Al4Hg3InZn4 [I4mm] | r2SCAN+D3(BJ) (remark: doubtful) | density of states within about 0.4 eV of the Fermi level: 0.295 states/eV per atom
Ge3PbTi8 [Imm2] | r2SCAN+SOC | density of states within about 0.4 eV of the Fermi level: 0.743 states/eV per atom
SSeTe2Ti2 [P3m1] | rVV10 | density of states within about 0.4 eV of the Fermi level: 0.578 states/eV per atom | shear modulus (Hill average): 18.91 GPa | Young's modulus (Hill average): 48.02 GPa | elastic constant C11: 90.48 GPa | elastic constant C12: 26.52 GPa | elastic constant C13: 15.83 GPa
Pb6S5 [C2/m] | MS-B86bl | density of states within about 0.4 eV of the Fermi level: 0.152 states/eV per atom